- TlFeBr4 (Pnna): r²SCAN+rVV10 relative Tl(s) contribution to the VB-edge states 17 %
- Tl2PuBr6 (P-31m): r²SCAN+rVV10 relative Tl(s) contribution to the VB-edge states 24 %
- KNa₂TlBr₄ (No. 166): r²SCAN+rVV10 relative Tl(s) contribution to the VB-edge states 25 %